Computed values

Br2O4Rb5Sb (space group #38) was studied in r2SCAN+rVV10, where its volume equals 26.7 Å³/atom.
Within r2SCAN+rVV10, BaCl3In (space group #11) is found to have a volume of 31.6 Å³/atom.
Within r2SCAN, Au2GaGeLa (space group #129) is found to have a volume of 20.8 Å³/atom.
VW2Cr3 (space group P4/mmm) was studied in r2SCAN, where its volume equals 13.3 Å³/atom.
SbTi4 (space group #74) was studied in r2SCAN, where its volume equals 17.5 Å³/atom.
Within r2SCAN, Mn2Pt4Zn3 (space group #12) is found to have a volume of 14.4 Å³/atom.
CuGe2Pt7 (space group #139) was studied in r2SCAN, where its volume equals 15.8 Å³/atom.
F6MnSi (space group #14) was studied in r2SCAN+U, where its volume equals 12.3 Å³/atom.
BaPd2Zn (space group #59) was studied in r2SCAN, where its volume equals 23.5 Å³/atom.
Within r2SCAN+rVV10, AsBaBiPt (space group #63) is found to have a volume of 26.9 Å³/atom.
Within r2SCAN, AlMnNi2 (space group #139) is found to have a volume of 12.0 Å³/atom.
Within r2SCAN, CaIrSnZn (space group #38) is found to have a volume of 20.7 Å³/atom.
Within r2SCAN, Rh6Sc5Ta (space group #65) is found to have a volume of 16.5 Å³/atom.
Within r2SCAN+rVV10, NbS2 (space group #194) is found to have a volume of 19.4 Å³/atom.
Bi2Mg2Pb (space group #164) was studied in r2SCAN+rVV10, where its volume equals 30.7 Å³/atom.
Pt4SnSr (space group #216) was studied in r2SCAN, where its volume equals 19.0 Å³/atom.
Co2PtTi (space group #123) was studied in r2SCAN, where its volume equals 12.9 Å³/atom.
NNa5O4W (space group #36) was studied in r2SCAN, where its volume equals 13.6 Å³/atom.
Within r2SCAN, AgLiMg2 (space group #225) is found to have a volume of 18.3 Å³/atom.
F4MgSn (space group #5) was studied in r2SCAN+rVV10, where its volume equals 13.7 Å³/atom.
RbLuCuTe3 (space group Cmcm) was studied in r2SCAN+rVV10, where its volume equals 31.5 Å³/atom.
Ca6FP3 (space group #36) was studied in r2SCAN+rVV10, where its volume equals 25.8 Å³/atom.
Within r2SCAN+U+rVV10, CaCl8Mn2Rb (space group #147) is found to have a volume of 27.5 Å³/atom.
Within r2SCAN, Ca3MnN4 (space group #31) is found to have a volume of 15.4 Å³/atom.